Simulation summary

formula	space group	case	method	remark	result
InVO3	#62	-	r2SCAN+U	the magnetic order is undecided	net moment 0.00 μB per atom
C11b TaNi2(001) surface	-	without spin polarization	GGA-PBEsol	-	surface energy 2.77 J/m²
ScAlF6	#225	-	PBE0	-	volume 13.9 Å³ per atom
YSbI6	#146	-	r2SCAN+rVV10	-	energy of formation -0.99 eV per atom